{"compound": "KAgF6", "space_group": "R-3m", "system": "(11-20) surface, 7.7 Å film", "method": "GGA-PBEsol", "surface energy σ [J/m^2]": 0.05}
{"compound": "HfNi2As2", "space_group": "P-3m1", "system": "(11-20) surface, 5.9 Å film", "method": "MACE-MPA-0 (machine-learned potential)", "surface energy σ [J/m^2]": 1.24}
{"compound": "ScCoC2", "space_group": "P4/nmm", "system": "(100) surface, 5.0 Å film", "method": "MACE-MPA-0 (machine-learned potential)", "surface energy σ [J/m^2]": 2.09}
{"compound": "Ag3Cu2", "space_group": "R-3m", "system": "(11-20) surface, 11.1 Å film", "method": "GGA-PBEsol", "surface energy σ [J/m^2]": 1.22}
{"compound": "corundum-type V2O3", "space_group": "R-3c", "system": "(11-20) surface, 4.8 Å film", "method": "PET-OMat-S (machine-learned potential)", "surface energy σ [J/m^2]": 1.38}
{"compound": "CoNiSn4", "space_group": "R-3m", "system": "(11-20) surface, 6.5 Å film", "method": "LDA", "remark": "doubtful: it includes the strain energy of another functional's geometry", "surface energy σ [J/m^2]": 1.05}
{"compound": "Cu2HgGeS2Se2", "space_group": "Fmm2", "system": "(110) surface, 14.0 Å film", "method": "PET-MAD-S 1.6+D3(BJ) (machine-learned potential)", "surface energy σ [J/m^2]": 0.78}
{"compound": "Ba3O2", "space_group": "I41md", "system": "(110) surface, 5.5 Å film", "method": "r²SCAN", "surface energy σ [J/m^2]": 0.30}
{"compound": "GdNbO4", "space_group": "P2/c", "system": "(010) surface, 10.9 Å film", "method": "GGA-PBEsol", "surface energy σ [J/m^2]": 1.37}
{"compound": "HfTiTaPd", "space_group": "P4mm", "system": "(110) surface, 9.1 Å film", "method": "mBEEF", "remark": "doubtful: it includes the strain energy of another functional's geometry", "surface energy σ [J/m^2]": 1.98}
{"compound": "GaAl2PSb2", "space_group": "Imm2", "system": "(100) surface, 8.4 Å film", "method": "GGA-PBEsol", "surface energy σ [J/m^2]": 0.62}
{"compound": "InGa2N2As", "space_group": "Imm2", "system": "(010) surface, 3.6 Å film", "method": "r2SCAN+rVV10", "surface energy σ [J/m^2]": 0.74}
{"compound": "Ba2Pt", "space_group": "R-3m", "system": "(11-20) surface, 11.3 Å film", "method": "r²SCAN", "surface energy σ [J/m^2]": 0.52}
{"compound": "VMo", "space_group": "Fd-3m", "system": "(311) surface, 11.0 Å film", "method": "GGA-PBEsol", "surface energy σ [J/m^2]": 3.44}
{"compound": "Ta4NbW", "space_group": "P4/mmm", "system": "(110) surface, 4.6 Å film", "method": "GGA-PBEsol", "surface energy σ [J/m^2]": 2.72}
{"compound": "Mg4ScZn5", "space_group": "P4/mmm", "system": "(110) surface, 9.2 Å film", "method": "r²SCAN", "surface energy σ [J/m^2]": 0.90}